According to r2SCAN, a (110)-oriented Hf3MnN surface (space group Cmcm) (slab thickness = 12.4 Å) (remark: doubtful) has a mean NN distance of 2.292 angstrom, a slab thickness d between the centres of the outermost atoms of 11.68 angstrom and a minimum atomic pair distance r_min of 2.103 angstrom.

At the HSE06 level, arsenic substituting for silicon (site 2 of 2) in Si3Y (space group I4/mmm) (1 in every 24 substituted) (remark: doubtful: it includes the strain energy of another functional's geometry) shows a substitution energy E_sub of -0.04 eV.

According to vdW-DF-cx, the (010) surface of NiWO4 (space group P21/c) (7.0 Å film) has an E_vac − E_VBM of 6.52 eV.

At the r2SCAN level, Ni substituting for Zn (site 1 of 2) in CrZn6 (space group I4/mmm) (1 in 24) shows a lattice constant a of 5.309 angstrom, a c of 7.520 angstrom, a mean distance between the dopant and its 10 nearest neighbours of 2.591 angstrom and a lattice volume change on a per-atom basis of -0.839 %.